Computed values

DFT (r2SCAN) predicts that the (112) surface of ThIr2Ge2 [P4/nmm] has a work function of 4.15 eV.
DFT (r2SCAN) predicts that the (11-21) face of hafnium nitride Hf<sub>6</sub>N [P-31m] has a work function of 3.97 eV.
DFT (r2SCAN) predicts that the (001) surface of orthorhombic NiGe [Pnma] (no spin) has a work function of 4.56 eV.
DFT (r2SCAN) predicts that the (30-32) face of ErRhIn intermetallic [P-62m] has a work function of 3.79 eV.
r2SCAN+rVV10 predicts that the (010) face of praseodymium gallium telluride PrGaTe<sub>2</sub> [Pmc2<sub>1</sub>] has a work function of 4.12 eV.
DFT (r2SCAN) predicts that the (10-14) surface of V3Mn3Si2 [R32] has a work function of 4.01 eV.
DFT (r2SCAN) predicts that the (11-22) face of strontium cadmium silicide Sr<sub>4</sub>Cd<sub>3</sub>Si<sub>5</sub> [P6<sub>3</sub>/mmc] has a work function of 3.35 eV.
DFT (r2SCAN) gives the (001) face of hafnium copper silicide Hf<sub>3</sub>CuSi<sub>3</sub> [C2/m] a work function of 4.83 eV.
DFT (r2SCAN) gives the (001) surface of Zr4CuP [P4/mcc] a work function of 4.11 eV.
DFT (PBEsol) predicts that the (10-10) surface of Zr2AlN [P63/mmc] has a work function of 3.72 eV.
DFT (PBEsol) gives the (010) face of scandium rhodium germanide Sc<sub>2</sub>Rh<sub>3</sub>Ge<sub>5</sub> [C2/c] a work function of 4.55 eV.
r2SCAN+rVV10 predicts that the (105) face of sodium lead sulfide NaPb<sub>4</sub>S<sub>5</sub> [Immm] has a work function of 4.88 eV.
DFT (r2SCAN) gives the (10-12) face of titanium vanadium germanide Ti<sub>3</sub>V<sub>2</sub>Ge<sub>3</sub> [P6<sub>3</sub>/mcm] a work function of 4.32 eV.
DFT (r2SCAN) predicts that the (112) face of lanthanum palladium zinc silicide LaPdZnSi<sub>2</sub> [I-4m2] has a work function of 4.03 eV.
DFT (r2SCAN) predicts that the (331) face of cobalt zinc silicide Co<sub>2</sub>ZnSi [Fm-3m] has a work function of 4.56 eV.
DFT (r2SCAN) predicts that post-spinel NaRu<sub>2</sub>O<sub>4</sub>(001) surface has a work function of 4.22 eV.
DFT (PBEsol) predicts that the (001) surface of MoCoB2 [Pnma] (no spin) has a work function of 5.06 eV.
DFT (r2SCAN) predicts that the (101) surface of Pr4Ni3C5 [C2/m] (no spin) has a work function of 3.76 eV.
r2SCAN+rVV10 predicts that the (10-10) face of magnesium nickel telluride Mg<sub>6</sub>NiTe<sub>2</sub> [P-62m] has a work function of 3.26 eV.
DFT (r2SCAN) predicts that the (110) surface of TiTaN [P4/nmm] has a work function of 3.59 eV.
DFT (r2SCAN) gives the (201) face of lutetium palladium silicide LuPd<sub>2</sub>Si [Pnma] a work function of 4.05 eV.
DFT (r2SCAN) predicts that the (103) face of titanium nickel phosphide Ti<sub>2</sub>Ni<sub>3</sub>P<sub>3</sub> [Pnma] (without spin polarization) has a work function of 4.25 eV.
DFT (r2SCAN) gives the (312) face of nickel boride Ni<sub>2</sub>B [I4/mcm] (without spin polarization) a work function of 5.10 eV.
DFT (r2SCAN) predicts that the (010) surface of CaGe [Cmcm] has a work function of 1.99 eV.